Simulation summary

According to r2SCAN+D4, S6 Sc2 Ta1 (space group P-31m) has a net spin moment of 0.00 Bohr magnetons per atom.
According to r²SCAN, Ag2AuAl (space group F-43m) has a formation energy per atom of -0.13 eV/atom.
At the r²SCAN level, Mo24 N13 (space group Pm) shows a formation energy per atom of -0.36 eV/atom.
At the PBEsol level, the (102) facet of Co1 Ta1 Ti1 (space group I4mm) shows a surface energy of 2.58 J m⁻².
According to r²SCAN, the (0001) surface of Pr3Sm2Ge3 (space group P63/mcm) has a vacuum work function of 2.39 eV.
According to r²SCAN, Dy1 F2 Li1 O1 (space group Cmcm) has a rigidity modulus of 42 GPa and a Young's modulus of 108 GPa.
At the HSE06 with spin-orbit coupling level, B2 Ba5 Be1 N6 (space group P4/mmm) shows a HSE06 direct–fundamental gap difference including SOC of 0.00 eV and a spin–orbit lowering of the HSE06 gap E_g of 0.01 eV.
At the rev-vdW-DF2 level, Br4 F8 Sn3 (space group P2_1/c) shows a net spin moment of 0.00 Bohr magnetons per atom.
At the r2SCAN+U level, Li2 Ni23 O24 (space group P2/m) shows a bulk modulus B_0 of 202 GPa.
According to r²SCAN, the (211) facet of pyrochlore Pb2Os2O7 has a surface energy of 0.40 J m⁻².
At the r²SCAN level, the (111) facet of Pd1 Pt2 Ti1 (space group P4/mmm) shows a vacuum work function of 5.19 eV.
At the r²SCAN level, Gd3SiO5N (space group Cmc21) shows a mass density of 7.23 g cm⁻³ and an atomization energy per atom of 6.83 eV/atom.
According to r²SCAN, Co2VAl (space group Fm-3m) has a mass density of 6.96 g cm⁻³, a ΔE vs. competing phases of -82 meV/atom, an atomization energy per atom of 4.85 eV/atom and an electronic density of states at the Fermi level N(E_F) of 0.28 per eV per atom.
At the r²SCAN level, a dilute As dopant in Co3 Ni1 Si4 (space group Pm) shows a solution energy of As of 0.47 eV, an As solution enthalpy at saturation of 0.64 eV, an As solute misfit volume ΔV of 3.5 Å^3 and an enthalpy of solution at saturation relative to that from the pure element of 0.17 eV.
According to HSE06, LiSnP (space group P63mc) has a computed minimum direct band gap of 1.82 eV.
According to r²SCAN, F1 Gd1 Hf7 O15 (space group P1) has a mass density of 9.65 g cm⁻³, a ΔE vs. competing phases of 41 meV/atom and an atomization energy per atom of 7.63 eV/atom.
According to r2SCAN+rVV10, Bi2 Ga1 O9 Ti1 V1 (space group Cm) has a rigidity modulus of 48 GPa and a Young's modulus of 123 GPa.
According to r²SCAN, Hf2ReRh (space group P4/mmm) has a net spin moment of 0.00 Bohr magnetons per atom.
According to r2SCAN+rVV10, Bi2 S1 (space group P-3m1) has a volume of 30.1 Å^3/atom.
According to r²SCAN, C4 Hf3 N2 Sc1 Zr2 (space group Pmma) has a formation energy per atom of -1.32 eV/atom.
At the HSE06 level, Ge7 O16 Zr1 (space group C2) shows a net spin moment of 0.00 Bohr magnetons per atom.
According to r2SCAN+U, SrMgVO5 (space group P212121) (remark: the magnetic order is undecided) has a maximum magnetic moment on an individual atom of 0.77 μB, a magnetisation μ_0M of 0.11 T and a ferromagnetic stabilization energy relative to the lowest competing magnetic order of 0.0 meV per magnetic atom.
According to r2SCAN+rVV10, Be1 Sb2 Sr2 (space group I-42d) has a net spin moment of 0.00 Bohr magnetons per atom.
According to r²SCAN, Dy6 Ni16 Si7 (space group Fm-3m) has a mass density of 8.42 g cm⁻³, a ΔE vs. competing phases of 209 meV/atom and an electronic density of states at the Fermi level N(E_F) of 0.56 per eV per atom.